First-principles data

When NH3 on NH/Ru(0001) at a precoverage of 5.9 NH/nm² (periodic surface cell of 1.02 square nanometres) is calculated with rev-vdW-DF2, the net Bader charge on the adsorbate is 0.11 e, the work function change on adsorption is -0.47 eV and the highest harmonic wavenumber of the adsorbate is 3439 cm-1.
When a free-standing (101) slab of tetragonal (P42/nmc) ZrO2 with 6 cation layers (indexed with a = 3.6 Å, b = 3.6 Å, c = 5.2 Å, (1×2) surface cell, unpassivated) is calculated with r2SCAN+rVV10 (remark: not checked against measurements), the mean bond length of O bound to 2 cations (at the surface) is 2.07 Å, the mean Bader charge of O bound to 2 cations (at the surface) is -1.30 e, the mean bond length of O bound to 3 cations (at the surface) is 2.21 Å, the mean Bader charge of O bound to 3 cations (at the surface) is -1.35 e, the mean bond length of O bound to 4 cations (at the surface) is 2.22 Å and the mean Bader charge of O bound to 4 cations (at the surface) is -1.34 e.
We ran LAK on r2SCAN geometries on an O atom (bonded to 1 In, 1 Ga and 1 Zn at 1.95 to 2.07 Å) in a-InGaZnO (In:Ga:Zn = 4:2:3) (defect-free, melt-quenched sample 6) (remark: such values missed their lab check; a learned potential made the glass) and found that its quadrupole coupling C_Q of ¹⁷O is 3.19 MHz.
When a Sn_Sb center in cubic AlSb is calculated with hybrid DFT (HSE06) (remark: a lower state may be missing; a further charge may be stable; not checked against measurements), the highest stable charge is 0.00 e and the lowest stable charge is -1 e.
We ran r2SCAN molecular dynamics on one impact of a neutral 35 eV Ar atom on Si(100)-(2×1), with one Cl on each dimer atom (incident along the normal, on a line that passes 1.91 Å from Si 1.2 Å below the top and 0.14 Å from Si 2.5 Å below the top, slab at 0 K, depths below the host's highest atom, negative above it) (remark: one trajectory, not a mean) and found that its kinetic energy of the projectile (at 1 fs) is 35.04 eV, its kinetic energy of the projectile (at 6 fs) is 34.95 eV, its kinetic energy of the projectile (at 11 fs) is 34.62 eV, its kinetic energy of the projectile (at 16.1 fs) is 33.89 eV, its kinetic energy of the projectile (at 21.2 fs) is 33.41 eV and its kinetic energy of the projectile (at 26.3 fs) is 33.69 eV.
We ran r2SCAN with half a core hole on an O atom (neighbours Ga at 1.85 Å (which has 4 O), Zn at 1.90 Å (4 O), Zn at 1.97 Å (4 O)) in a-InGaZnO (In:Ga:Zn = 1:1:4) (pristine structure from quench run 2, 1 eV line broadening, absolute energy scale set by the measured peak of ZnO) (remark: such values missed their lab check; a learned potential made the glass) and found that its onset of the O K-edge absorption (where the cross-section reaches 0.25 Mb) is 532.22 eV, its centroid of the O K-edge absorption (over 528 to 548 eV) is 538.72 eV, its peak energy of the O K-edge absorption (1st of 2 peaks) is 534.6 eV and its peak energy of the O K-edge absorption (2nd of 2 peaks) is 543.2 eV.
When a C atom (in C2F3O2; bonded to 2 O and C) of reacted CF3COOH (split into C2F3O2 (on Hf) and H (on O)) on hydroxylated monoclinic HfO2(-111), with 2.3 terminal OH and 2.3 bridging OH per nm² (coverage 0.76 per nm²) is calculated with r2SCAN ΔSCF on r2SCAN+rVV10 geometries (remark: not checked against measurements; other products may be lower; less sure, as electrons probably drifted into a level that the hole pulls down), the core-level C 1s binding-energy shift (relative to C bonded to 2 O and C in gaseous CF3COOH) is -2.10 eV and the final-state (screening) part of the C 1s shift (relative to C bonded to 2 O and C in gaseous CF3COOH) is -2.01 eV.
When the gas-phase ion-pair formation e⁻ + HiPr-amd → CH3CHNHC(CH3)NCH(CH3)2⁺ + CH3⁻ + e⁻ (parent molecule: N,N'-diisopropylacetamidine) is calculated with ωB97M-V//ωB97X-D3(BJ) (remark: not checked against measurements), the thermochemical threshold energy at 0 K is 8.91 eV.
We ran PBE0-D3(BJ)//ωB97X-D3(BJ) on the gas-phase dissociative electron attachment e⁻ + ZrCl3(O2CH) → ZrCl2(O2CH)⁻ + Cl (remark: not checked against measurements; a ground state's spin is unsure) and found that its thermochemical threshold energy at 0 K is 3.64 eV.
When the surface reaction CH3CH2CHC_ads → CH3CHCHC_ads + H_ads on single-crystal Ni(111) is calculated with r2SCAN+rVV10//rev-vdW-DF2 (remark: not checked against measurements), the reaction energy (each species adsorbed separately) is 0.18 eV.
We ran CCSD(T)//ωB97X-D3(BJ) on the dipolar dissociation (DD) channel e⁻ + CF3Cl → F⁻ + [CF2Cl]⁺ + e⁻ (gas phase) (remark: not checked against measurements) and found that its thermochemical threshold energy at 0 K is 10.41 eV.
We ran scalar-relativistic ωB97M-V on the fluorine–neon neutral-atom pair in isolation (lowest electronic state found, relative to the separated-atom limit) (remark: not checked against measurements) and found that its interaction energy (1.3 Å apart) is 5.922 eV, its interaction energy (1.4 Å apart) is 3.651 eV, its interaction energy (1.5 Å apart) is 2.246 eV, its interaction energy (1.6 Å apart) is 1.377 eV, its interaction energy (1.8 Å apart) is 0.507 eV and its interaction energy (2 Å apart) is 0.175 eV.
We ran HSE06 on r2SCAN geometries on an H atom (neighbours Zn at 1.64 Å (which has 3 O), Zn at 1.70 Å (4 O); nearest O at 2.65 and 2.77 Å) at interstitial H (charge -1; as H on metal; nearest metals Zn at 1.6 Å, Zn at 1.7 Å, Zn at 2.9 Å, Ga at 3.0 Å and Zn at 3.2 Å) in amorphous Ga-Zn oxide (Ga:Zn = 1:2) (remark: such values missed their lab check, which had only other elements; a learned potential made the glass; usually not the lowest form at this charge) and found that its quadrupole coupling C_Q of ²H is 0.065 MHz and its field-gradient asymmetry η is 0.33.
We ran DFT-PBEsol on (Ga, Lu)-codoped w-AlN with Ga on 8.33% and Lu on 8.33% of cation sites (fully relaxed, single Al40Ga4Lu4N48 SQS, single domain) (remark: the same calculation in r2SCAN+rVV10 missed its lab check) and found that its piezoelectric constant d33 is 7.3 pm/V, its piezoelectric constant d31 is -3.0 pm/V, its piezoelectric constant d15 is -3.5 pm/V and its piezoelectric constant d33,f of a clamped film (along c) is 5.13 pm/V.
We ran LC-ωPBE-D3(BJ)/SMD//B3LYP-D4 on HF2⁻-mediated Si–O bond scission in the SiO2 model cluster Si(OH)2F-OSi(OH)3 in water (with 3 extra explicit water molecules and 1 M etchant, via an associative route) (remark: this method missed its lab check; the change with temperature is unreliable) and found that its log10 of the Eyring rate per bond in s⁻¹ (80 °C, 1 mol/L of etchant) is 4.7.
We ran r2SCAN ΔSCF on HSE06 geometries on an Al atom (bonded to 4 O at 1.69 to 1.84 Å; 2.3 Å from the defect's centre; 1.8 Å into the amorphous Al2O3 from the interface at the Ga face (0001) of GaN) at an O vacancy (charge +2; 0.8 Å into the amorphous Al2O3 from the interface at the Ga face (0001) of GaN) in a stack of Al2O3 on (0001) GaN (remark: atoms' shifts narrowly missed their lab check; one small model of the interface; the glass has partly ordered; includes a wider rearrangement of the stack; the frozen core made Al's shifts 12% off in test molecules) and found that its core-level Al 2p binding-energy shift (relative to the same atom without the defect) is 0.81 eV.